{"compound": "clean hexagonal La2O3(0001) slab", "system": "ordered monolayer of the sulfonic acid C8H18O3S (R-SO3H → RSO3* + H*, R = octyl, H* on a surface anion)", "method": "rev-vdW-DF2", "remark": "this kind of calculation missed its lab check; at one density or more, includes a rearrangement of the surface", "energetically most favorable coverage on a per-molecule basis (out of 2.99, 3.74 and 4.99) [molecules/nm²]": 3.74}
{"compound": "clean NiAl(110) surface", "system": "ordered monolayer of the sulfonic acid C12H26O3S (R-SO3H → RSO3* + ½ H2, R = dodecyl)", "method": "optB88-vdW on rev-vdW-DF2 geometries", "remark": "this kind of calculation missed its lab check", "grafting density that minimizes the energy per molecule (candidates 3.46 and 4.33) [molecules/nm²]": 4.33}
{"compound": "bare MgO(100)", "system": "ordered monolayer of the carboxylic acid C5H10O2 (R-COOH → RCOO* + H*, R = butyl, H* on a surface anion)", "method": "rev-vdW-DF2", "remark": "this kind of calculation missed its lab check", "energetically most favorable coverage on a per-molecule basis (out of 3.25, 3.79 and 4.55) [molecules/nm²]": 4.55}
{"compound": "unmodified rhenium (0001)", "system": "ordered monolayer of the thiol C10H5F17S (R-SH → RS* + ½ H2, R = 1H,1H,2H,2H-perfluorodecyl)", "method": "BEEF-vdW on rev-vdW-DF2 geometries", "remark": "this kind of calculation missed its lab check", "energetically most favorable coverage on a per-molecule basis (out of 2.54, 3.05 and 3.81) [molecules/nm²]": 3.05}
{"compound": "clean monoclinic ZrO2(001)", "system": "ordered monolayer of the sulfonic acid C12H26O3S (R-SO3H → RSO3* + H*, R = dodecyl, H* on a surface anion)", "method": "rev-vdW-DF2", "remark": "this kind of calculation missed its lab check; at one density or more, includes a rearrangement of the surface", "grafting density that minimizes the energy per molecule (candidates 2.48 and 3.73) [molecules/nm²]": 3.73}
{"compound": "pristine (110) surface of rutile SnO2", "system": "ordered monolayer of the thiol C7H8S (R-SH → RS* + H*, R = benzyl, H* on a surface anion)", "method": "r2SCAN+rVV10 on rev-vdW-DF2 geometries", "remark": "this kind of calculation missed its lab check; sensitive to the slab's thickness", "energetically most favorable coverage on a per-molecule basis (out of 2.33, 3.11 and 4.66) [molecules/nm²]": 2.33}
{"compound": "unmodified molybdenum (110)", "system": "ordered monolayer of C6H6O (R-OH → RO* + ½ H2, R = phenyl)", "method": "r2SCAN+rVV10 on rev-vdW-DF2 geometries", "remark": "this kind of calculation missed its lab check; at one density or more, a ring has leant over, and binds through its carbons", "energetically most favorable coverage on a per-molecule basis (out of 3.58, 4.09 and 4.77) [molecules/nm²]": 4.09}
{"compound": "(0001)-oriented α-Al2O3 with a hydroxylated surface (15.3 bridging OH sites/nm²)", "system": "ordered monolayer of the aminosilane C15H36N2Si (O-H* + R-SiMe2(NMe2) → O-SiMe2R* + HNMe2, R = 11-aminoundecyl)", "method": "r2SCAN+rVV10 on rev-vdW-DF2 geometries", "remark": "this kind of calculation missed its lab check", "energetically most favorable coverage on a per-molecule basis (out of 2.04, 2.56 and 3.41) [molecules/nm²]": 2.04}